Simulation summary

Crystal & Space group & Theory & Hull distance [meV per atom] & ρ [g cm⁻³] \\
\hline
Ba3Nb2VO9 & #164 & r2SCAN+U & 0.0 & 6.42 \\